Q: What does DFT (r2SCAN) give for a sheet of Al2B4N5P (R3) (1 layer) (remark: doubtful)?
A: The ionization potential is 5.54 eV.

Task: estimate the DFT (PBEsol) result for the Ba2MgAsSb (100) surface (Cmc21, #36) (thickness t = 9.5 Å).
Answer: ionization potential 3.54 eV

Q: What does r2SCAN+D3(BJ)-ATM give for the In2AlNAs2 (11-20) surface (P3m1, #156) (thickness t = 7.9 Å)?
A: The ionization potential is 5.28 eV.

Task: estimate the DFT (r2SCAN) result for the GeSi2O6 (010) surface (C2/c, #15) (thickness t = 11.1 Å).
Answer: ionization potential 6.88 eV

Q: What does rVV10 give for a 2D sheet of Ga4TeS3 (Cm, #8) (2-layer-thick film) (remark: doubtful)?
A: The ionization potential is 4.97 eV.

Q: What does HSE06+D3 give for a sheet of TeP2O6F2 (P-3) (1 layer)?
A: The ionization potential is 8.22 eV.

Q: What does DFT (r2SCAN) give for the MgHfNi2Bi2 (110) surface (I-42d, #122) (thickness t = 4.4 Å)?
A: The ionization potential is 3.99 eV.

Task: estimate the DFT (r2SCAN) result for the (010) surface of In3Ga2P2As3 (Cm) (8.2 Å film).
Answer: ionization potential 5.28 eV